Simulation summary

1. a-HfO2 film with TiN(001) top and bottom electrodes and 5.2 × 10¹⁴ extra O atoms/cm², interface no. 1: r²SCAN (remark: one small model of the interface; the same calculation in HSE06 failed its lab check on electron barriers) hole barrier from the Fermi level to the oxide's VBM 2.06 eV
2. O-enriched Mo(110)/a-SiO2/Mo(110) stack (+1.8 O/nm²), interface no. 1: PBEsol (remark: one small model of the interface; the same calculation in HSE06 failed its lab check on electron barriers) hole barrier from the Fermi level to the oxide's VBM 3.28 eV
3. a stack of monoclinic HfO2(001) between Ti3AlC(001) electrodes, interface 2: PBEsol (remark: one small model of the interface; the same calculation in HSE06 failed its lab check on electron barriers) hole barrier from the Fermi level to the oxide's VBM 3.57 eV
4. a stack of orthorhombic Hf0.5Zr0.5O2 between W(001) electrodes, interface 2: PBEsol (remark: one small model of the interface; the same calculation in HSE06 failed its lab check on electron barriers) hole barrier from the Fermi level to the oxide's VBM 2.83 eV
5. a stack of amorphous ZrO2 between Pt(111) electrodes, interface 2: r²SCAN (remark: one small model of the interface; the same calculation in HSE06 failed its lab check on electron barriers) hole barrier from the Fermi level to the oxide's VBM 1.40 eV
6. a-HfO2 dielectric layer contacted on both sides by Pt(111), interface no. 2: HSE06 (remark: one small model of the interface; run without spin; this method failed its lab check on electron barriers) hole barrier from the Fermi level to the oxide's VBM 2.13 eV
7. a-SiO2 film with TiN(001) top and bottom electrodes and 1.7 × 10¹⁴ extra O atoms/cm², interface no. 1: LAK (remark: one small model of the interface; the same calculation in HSE06 failed its lab check on electron barriers) hole barrier from the Fermi level to the oxide's VBM 4.02 eV
8. a-SiO2 dielectric layer contacted on both sides by Pt(111), interface no. 2: LAK (remark: one small model of the interface; run without spin; the same calculation in HSE06 failed its lab check on electron barriers) hole barrier from the Fermi level to the oxide's VBM 2.84 eV